the IrSiTi (1 0 1) surface in Pnma, orthorhombic was studied in r2SCAN, where its E_vac − E_F equals 4.2 eV.
Within r2SCAN, the (103) surface of Y3ZnIn2 in P4/mmm is found to have an E_vac − E_F of 3.7 eV.
Within r2SCAN+rVV10, the AlHo4S2 (0 2 3) surface in Cmcm, orthorhombic is found to have an E_vac − E_F of 3.3 eV.
the Fe3Ge2Zr (10-12) surface in P6_3/mmc, hexagonal was studied in r2SCAN, where its E_vac − E_F equals 4.0 eV.
Within r2SCAN, the Ni2Sc2Sn (2 1 1) surface in P4/mbm, tetragonal (NSP calculation) is found to have an E_vac − E_F of 3.8 eV.
Within r2SCAN, the CuO4Ru (1 0 0) surface in Cmmm, orthorhombic is found to have an E_vac − E_F of 6.8 eV.
Within PBEsol, the SbSnTi (1 1 1) surface in Fddd, orthorhombic is found to have an E_vac − E_F of 4.4 eV.
the CsCl-type CaHg (3 2 1) surface was studied in r2SCAN, where its E_vac − E_F equals 3.0 eV.
Experiment gives Mo2N (phase not stated) a work function of 5.33 eV. Within r2SCAN, the (105) surface of Mo2N in I41/amd is found to have an E_vac − E_F of 3.8 eV.
The (10-1) surface of MnAlB in C2/m was studied in r2SCAN, where its E_vac − E_F equals 4.8 eV.
the Li2N5Ta3 (1 0 2) surface in C2/m, monoclinic was studied in r2SCAN, where its E_vac − E_F equals 3.0 eV.
The (100) surface of Nb2FeB2 in P4/mbm was studied in r2SCAN, where its E_vac − E_F equals 4.3 eV.